DFT results

Crystal, System, Functional, Remark, Core-level C 1s binding-energy shift (relative to C bonded to 3 H and N in gaseous Hf(NEtMe)4) [eV]
α-cristobalite SiO2(101) with 4.9 single silanols per nm², "C atom (in C6H17HfN2; bonded to 3 H and N; 3.9 Å above the adsorbate-free surface's top heavy atom) of the adsorbed product of the step O-Hf(NEtMe)3* + H2 → O-HfH(NEtMe)2* + HNEtMe (earlier: Hf(NEtMe)4 binds at O-H and loses NEtMe as HNEtMe), coverage 0.61 per nm²", HSE06 ΔSCF on r²SCAN+rVV10 geometries, not checked against measurements; the product may have lower forms, -0.06